* the reaction Ru(CH2CHCH2)2(cod)* → Ru(cyclo[CCH2CH2CHCHCH2CH2CH])(CH2CHCH2)2* + H* on Ru(0001) precovered with 10.1 H per nm², 1.59 nm² cell, cod: 1,5-cyclooctadiene: r2SCAN+rVV10//rev-vdW-DF2 (remark: the same calculation in rev-vdW-DF2 missed its lab check on clean surfaces' barriers; the search may have missed a lower arrangement of the layer; any barrier to entering the layer is left out) ETS − E(gas-phase reactant) -0.46 eV
* the reaction Rh(CH2CHCHCH2)(Cp)* → Rh(CH2CHCHCH2)* + (Cp)* on Rh(111) precovered with 5.7 NH per nm², 1.57 nm² cell: optB88-vdW//rev-vdW-DF2 (remark: the same calculation in rev-vdW-DF2 missed its lab check on clean surfaces' barriers) ETS − E(gas-phase reactant) -0.98 eV, transition-state destabilisation relative to the clean surface, both energies referenced to the gas (positive = less stable) 1.84 eV
* surface reaction H2O_ads → OH_ads + H_ads on Mo(321) with 7.2 × 10¹⁴ cm⁻² of preadsorbed Cl, A = 1.11 nm²: r2SCAN+rVV10//rev-vdW-DF2 (remark: the same calculation in rev-vdW-DF2 missed its lab check on clean surfaces' barriers; any barrier to entering the layer is left out) ETS − E(gas-phase reactant) -0.53 eV
* reaction Ir(CH2CHCHCH2)(Cp)* → Ir(Cp)* + CH2CHCHCH2* on Ir(111) precovered with 5.6 NH per nm², A = 1.61 nm²: optB88-vdW//rev-vdW-DF2 (remark: the same calculation in rev-vdW-DF2 missed its lab check on clean surfaces' barriers; the layer has a lower arrangement that the search missed; counts from the reactant's rearranged layer; the top may be too high, as its layer is in a higher form than the reactant's; the search may have missed a lower arrangement of the layer; DFT didn't follow the whole path) ETS − E(gas-phase reactant) 1.22 eV